{"compound": "wurtzite Al0.75Sc0.25N containing 2.08 at.% indium relative to total cations", "system": "cell and ions relaxed to zero stress, single Al35Sc12InN48 SQS cell", "method": "hybrid DFT (HSE06)", "κ_⊥ (static, perpendicular to c, fixed strain)": 8.96, "static dielectric constant along c at fixed strain": 11.82}
{"compound": "Ru(CO) on Ru(0001) with 3.9 preadsorbed N atoms per nm²", "system": "surface cell area 1.02 nm²", "method": "r2SCAN+rVV10//rev-vdW-DF2", "remark": "the same calculation in rev-vdW-DF2 missed its lab check on clean surfaces; the search may have missed a lower arrangement of the layer", "formation energy taking Ru(s), CH4(g), H2O(g) and H2(g) as the reference states [eV]": 2.92, "change in adsorption energy relative to the clean surface (positive = weaker binding) [eV]": 0.48}
{"compound": "amorphous Si3N4 surface with 4.3 NH2 nm⁻² and 4.3 NH nm⁻²", "system": "reaction Ru(chd)(CO)3 → RuC9H8O3(NH2)* (in which the surface's Si-N bond parts, with what it took from the surface in brackets; Ru(chd)(CO)3 = tricarbonyl(1,3-cyclohexadiene)ruthenium) at a full inhibitor layer of butanal (bound by butanal → C4H8O*; 0.9 per nm²), in-plane cell area 1.16 nm², pressure of the gas 10 Pa", "method": "transition-state theory on optB88-vdW//r2SCAN+rVV10", "remark": "not checked against measurements; its edge-sharing tetrahedra may be unusually reactive; one patch of a glass that a learned potential made; the product can fall back, so it assumes a further step that takes 1 s; the slab has a lower form; with estimated vibrations", "log10 of the net turnover frequency in s⁻¹ at 150 °C, neglecting competing reactions": -16.1, "log10 of the net turnover frequency in s⁻¹ at 250 °C, neglecting competing reactions": -16.1, "log10 of the net turnover frequency in s⁻¹ at 350 °C, neglecting competing reactions": -16.1}
{"compound": "cyclo[CCHCH2CHCHCHCH2CH]* on Rh(111)", "method": "r2SCAN+rVV10//rev-vdW-DF2", "remark": "the same calculation in rev-vdW-DF2 missed its lab check; the slab's lower magnetic state isn't used", "reaction energy of formation from gaseous CH4 and gaseous H2 [eV]": 7.37}
{"compound": "gas-phase reaction BH2(OtBu) → BH2 + OtBu", "method": "a collision-limit estimate on CCSD(T)//PBE0-D3(BJ)", "remark": "not checked against measurements", "upper limit of log10 k∞ (k∞ in s⁻¹) at 200 °C": -46.0, "upper limit of log10 k∞ (k∞ in s⁻¹) at 300 °C": -34.7, "upper limit of log10 k∞ (k∞ in s⁻¹) at 400 °C": -26.7}
{"compound": "wurtzite gallium nitride", "space_group": "P63mc, #186", "system": "W dopant on a Ga site, total magnetic moment 1 μB for q = +2 and 2 μB for q = +1", "method": "hybrid DFT (HSE06)", "remark": "such values missed their lab check", "emission linewidth at 0 K for electron capture by the +2 charge state [eV]": 0.44, "PL FWHM (0 K, hole capture, initial charge +1) [eV]": 0.45}
{"compound": "the gas-phase ion-pair formation e⁻ + C2F5 → CF3CF⁺ + F⁻ + e⁻", "system": "parent molecule: pentafluoroethyl radical", "method": "B2GP-PLYP-D3(BJ)//ωB97X-D3(BJ)", "remark": "not checked against measurements", "0 K thermochemical threshold energy [eV]": 11.78}
{"compound": "AlCl3 on clean amorphous Al2O3", "system": "molecular adsorption, coverage 0.90 nm⁻²", "method": "HSE06-D3//r2SCAN+rVV10", "remark": "not checked against measurements; partly dissociated, with a bond stretched by over 18%; one small patch, and a learned potential made the glass; counts from the monomer, though the vapour can be largely dimers; a bond of the surface opens", "E_ads (negative for stable adsorption) [eV]": -3.62}